Computed values

With DFT (r2SCAN), we obtain for K4P2O7 (No. 162) a magnetic moment per atom of 0.0 Bohr magnetons per atom.
Calculations on FeVO2(OH)2 (No. 43) with hybrid DFT (HSE06) yield a calculated direct gap E_g^dir of 2.46 eV and a ρ of 4.38 g/cm3.